compound  symmetry  case  method  result  measured
K2WTcO6  R-3m  transition: Néel  r2SCAN linear response, mean field  mean-field T_N from linear-response exchange constants 1306 K  -
Li4Fe5(PO4)6  Pc  -  r2SCAN+U  V/N 11.5 Å^3/atom  -
Li2BeS2  P-4m2  -  PBE  formation enthalpy -1.06 eV per atom  -
B-V2O5  C2/c  -  r2SCAN+U  D_calc 4.23 g/cm^3  V2O5 (orthorhombic, Pmmn): density = 3.371 g/cm³ (293 K, calculated from X-ray cell)
MnFeRhCl6  Pnn2  -  r2SCAN+rVV10  theoretical minimum direct band gap 0.42 eV  -
Ti2Ta7O9  P4/mmm  -  PBE  D_calc 11.24 g/cm^3; E_hull (compound itself excluded from the hull) 49 meV per atom; cohesive energy 7.42 eV per atom; total DOS at the Fermi energy 0.26 per eV per atom  -
silver metaborate (AgBO2)  P2_1/c  -  r2SCAN+rVV10  formation enthalpy -1.66 eV per atom  -
CoAlH6  R-3  start: HSE06  GW (G₀W₀@HSE06)  theoretical VBM–CBM gap 3.26 eV  -
Hg3AsTe4I  P6_3mc  -  HSE06+D3  net spin moment 0.00 μ_B/atom  -
MnFeAsO6  P-42_1m  element: Fe  PBEsol+U+V  average linear-response Hubbard U 6.41 eV; mean linear-response V (metal–ligand) 1.19 eV; PBEsol+U+V d-orbital weight at the VBM 5 %  -
MgBeO2  Pna21  -  HSE06  theoretical minimum direct band gap 6.55 eV  -
GdBi2O4I  P4/mmm  -  PBE  formation enthalpy -1.88 eV per atom  -
CsKPt3Se4  Cmme  -  r2SCAN+rVV10  net spin moment 0.00 μ_B/atom  -
Ti2Os  I4/mmm  -  r2SCAN+rVV10  energy cost of the most favourable interchange of two atoms of different species 0.80 eV  -
lutetium manganite (LuMnO3)  Pnma  -  r2SCAN  D_calc 8.44 g/cm^3; E_hull (compound itself excluded from the hull) 33 meV per atom; cohesive energy 6.21 eV per atom  -
Al4SiC4  P6_3mc  -  PBE  formation enthalpy -0.07 eV per atom  -